DFT results

tetragonal OsCuC5N6O [I4mm] was studied in SOGGA11 (remark: doubtful), where its electron effective mass equals 2.78 m_0.

Al7P6Sb [Cm] (+0.75% uniaxial strain along [010]) was studied in r2SCAN, where its electron effective mass equals 0.33 m_0.

monoclinic NS3F [Pc] was studied in r²SCAN+D3(BJ), where its electron effective mass equals 1.21 m_0.

Within HSE06+D3, C10H6S2 [P-1] (on the lattice of C10H6Se2) is found to have an electron effective mass of 1.78 m_0.

Sr3HfTiO7 [I4mm] was studied in r2SCAN, where its electron effective mass equals 0.72 m_0.

Within TASK, trigonal BaMg2P2O8 [P-3] ((0001)-plane biaxial strain: -1%) is found to have an electron effective mass of 0.55 m_0.

cubic ordered Zr0.75Ti0.25S2 [P-43m] was studied in PBEsol, where its electron effective mass equals 0.60 m_0.

Within rVV10, α-CF4 [C2/c] (at 0.5 GPa) is found to have an electron effective mass of 0.66 m_0.

Within PBEsol, orthorhombic calcium scandate [Pnma] (+3% [010] uniaxial strain) is found to have an electron effective mass of 0.98 m_0.

Within HSE06, Ag2AlBSe4 [I-4] is found to have an electron effective mass of 0.16 m_0.

CdAs2 [Pna21] was studied in LAK, where its electron effective mass equals 0.20 m_0. In experiments on CdAs2 (I4122), the electron mass is 0.2 m_e.

orthorhombic Nb3VO8F4 [Pmm2] (in the TaNb3O8F4 lattice) was studied in r2SCAN (remark: doubtful), where its electron effective mass equals 1.38 m_0.

triclinic La4Ta2O11 [P-1] was studied in r2SCAN (remark: doubtful), where its electron effective mass equals 4.77 m_0.

rhombohedral Cd6ZnS3Te4 [R3m] was studied in r2SCAN, where its electron effective mass equals 0.11 m_0.

Within HLE17, MgSnSeTe [P63mc] is found to have an electron effective mass of 0.43 m_0.

Within HSE06, trigonal BaGe2Te3 [P-3m1] (in the BaSn2Te3 lattice) is found to have an electron effective mass of 0.23 m_0.